compound & system & method & number of unpaired electrons in the 0 charge state & number of unpaired electrons in the -1 charge state \\
\hline
baddeleyite-type niobium oxynitride & N on the O site & r²SCAN with HSE06 band edges & 1 & 0.00 \\